First-principles data

According to r2SCAN ΔSCF on r2SCAN+rVV10 geometries, a surface Zn atom (bonded to 3 O, and to Cl of the adsorbate; level with the adsorbate-free surface's top heavy atom) beside reacted BCl3 (split into BCl2 (on O and Zn) and Cl (on Zn)) on bare wurtzite ZnO(10-10) (coverage 0.75 per nm²) (remark: its lab check passed, but had no case like this; its calibration, in a metal, may not carry over; other products may be lower) has a core-level Zn 2p3/2 binding energy (from the vacuum level of the adsorbate-free surface, calibrated to one measured line) of 1026.41 eV.